First-principles data

monoclinic Na1 Np1 O6 Sr2 (space group P21/c) by hybrid DFT (HSE06) -> calculated electronic band gap 3.2 eV
monoclinic Co2 La3 Si3 (space group P21/m) by DFT (r2SCAN) -> second-order elastic constant C46 1.4 GPa
CsCuC2 (space group P42/mmc) by DFT (r2SCAN) -> heat of formation 0.2 eV/atom
cubic Ni4 Pd1 Y1 (space group F-43m) by DFT (r2SCAN) -> Y 4d orbital occupancy per atom 2.3, occupied Y 4d band center relative to the Fermi level -2.62 eV, Ni 3d orbital occupancy per atom 8.8, occupied Ni 3d band center relative to the Fermi level -1.72 eV, Pd 4d orbital occupancy per atom 9.4, occupied Pd 4d band center relative to the Fermi level -2.65 eV